Calculated properties

DFT-PBEsol gives V_{I}⁰ in RuI3 [P-31m] (24 atoms per supercell) a density of states within about 0.4 eV of the Fermi level of 1.031 states/eV per atom, a net spin moment of the cell of 0.000 μB and a largest spin moment on one atom of 0.000 μB. hybrid DFT (HSE06) gives ordered CoGe0.2Si0.8 [P4/m] (remark: doubtful: it includes the strain energy of another functional's geometry) a formation energy of -0.1 eV/atom. DFT (r2SCAN) gives Cd2Be4Se5S [P1] an electron effective mass of 0.25 m_e. PET-OMat-S (machine-learned potential) gives Ni7GaAs2 [I4/mmm] a volume of 13 Å³/atom. hybrid DFT (HSE06) predicts that Ni substituting for Cu (site 2 of 2) in CuBiO2 [P-1] (1 in 6) has a calculated widest gap near the Fermi level of 1.562 eV, a calculated gap between filled and empty levels of 1.562 eV, a net spin moment of the cell of 1 μB and a largest spin moment on one atom of 1.005 μB. r2SCAN+rVV10 predicts that the BiInO3(001) surface [Pnma] (thickness t = 11.2 Å) has an electron affinity of 2.7 eV. PET-OMAD-S (machine-learned potential) gives the BaCa2P2(10-11) surface [P-3m1] (thickness t = 3.6 Å) a surface energy of 0.5 J/m2. MACE-MPA-0 (machine-learned potential) gives a neutral O vacancy (next to 2 Ta) in Ba2ScTaO6 [P4/mmm] (40-atom cell, from the pure elements) a formation energy of 6.5 eV. PET-OMat-S+D3(BJ) (machine-learned potential) predicts that Er_{Hf} in HfTiSi2O8 [Pm] (site fraction 1/4) has a substitution energy of 2.2 eV. HSEsol gives the (110) surface of CsK4H5 [C2/m] (11.5 Å film) an electron affinity of 0.8 eV. DFT (LDA) predicts that As substituting for Si in FeSi2 [P4/mmm] (1 in 16) (remark: doubtful) has a net spin moment of the cell of 0.003 μB. DFT-PBEsol predicts that V_{Al}⁰ (site 1 of 3) in CoPtNi3Al3 [P4mm] (relative to the pure elements, supercell of 32 atoms) has a formation energy of 2.4 eV.